Calculations on RbGeBi [P6₃mc, no. 186] with DFT (PBEsol) (remark: doubtful) yield a mean electronic dielectric constant ε∞ of 19.95 and a long-wavelength refractive index n∞ averaged over polarisation directions of 4.467.
With EV93, we obtain for Na₂H₄GaO₄Cl [P4/nmm, no. 129] a mean electronic dielectric constant ε∞ of 2.357, a long-wavelength refractive index n∞ averaged over polarisation directions of 1.535 and a ne − no of -0.016.